DFT results

| formula | symmetry | case | functional | calculated band gap [eV] |
|---|---|---|---|---|
| PdSiSe3 | C2/m | +2% [100] uniaxial strain, lateral dimensions fixed | GW (G₀W₀@r2SCAN) | 2.08 |
| W3Au | Pm-3n | - | HSE03 | 0.00 |
| FeRuAu2O8 | I-4 | - | r2SCAN | 0.00 |
| Ba5Bi4 | Cmce | at 1 GPa | HSE06 | 0.46 |
| ordered Hf0.5Zr0.5Al2 | F-43m | - | HSE06 | 0.00 |
| NaSrHfNbO6 | F-43m | biaxially strained by +3% in the (001) plane, cell otherwise fixed | PBEsol | 2.31 |
| K2In2S3Te | C2 | - | HSE06 | 2.79 |
| Pt5PdCo6 | Immm | - | PBEsol+DMFT | 0.00 |